r2SCAN+rVV10 run on hexagonal Cs₂S₂O₆ in P6₃mc finished: shear modulus μ = 10 GPa, Young's modulus (Y) = 26 GPa; vs experimental value: Cs2S2O6 (hexagonal): shear modulus = 7.66 GPa (293 K, Hill average of single-crystal constants, optical)
DFT (r2SCAN) run on tetragonal CuAl₄ in P4/nmm finished: shear modulus μ = 51 GPa, Young's modulus (Y) = 130 GPa
DFT (r2SCAN) run on cubic V₆CoGa in Pm-3 finished: shear modulus μ = 96 GPa, Young's modulus (Y) = 250 GPa
DFT (r2SCAN) run on Sr2IrO4 in Cmce finished: shear modulus μ = 57 GPa, Young's modulus (Y) = 151 GPa
r2SCAN+rVV10 run on monoclinic Cs₂PbGe in C2 finished: shear modulus μ = 5 GPa, Young's modulus (Y) = 14 GPa
DFT (r2SCAN) run on monoclinic Mg₁₀N in C2/m finished: shear modulus μ = 24 GPa, Young's modulus (Y) = 61 GPa
DFT (r2SCAN) run on O3-NaTiO2 in R-3m finished: shear modulus μ = 85 GPa, Young's modulus (Y) = 210 GPa
r2SCAN+U run on trigonal Ir₂WO₆ in P-31m finished: shear modulus μ = 107 GPa, Young's modulus (Y) = 286 GPa